gas-phase reaction Si(SiH3)(OMe)3 → Si(SiH3)(OMe)2 + OMe by a collision-limit estimate on r2SCAN-D4//PBE0-D3(BJ) (remark: not checked against measurements) -> upper-bound log10 k(p→∞) at 200 °C, with k in s⁻¹ -30.9, upper-bound log10 k(p→∞) at 300 °C, with k in s⁻¹ -22.1, upper-bound log10 k(p→∞) at 400 °C, with k in s⁻¹ -15.9
zinc-blende BP (space group F-43m), Sb on B's site, neutral, 1e20 defects/cm³ by PBEsol (partly with r2SCAN force constants) + T-matrix and Boltzmann transport (remark: the same calculation in r2SCAN missed its lab check; rough, as its electronic state depends on the k-points) -> relative reduction in κph (300 K) 74 %, increase in inverse thermal conductivity at room temperature 5.8 m K/kW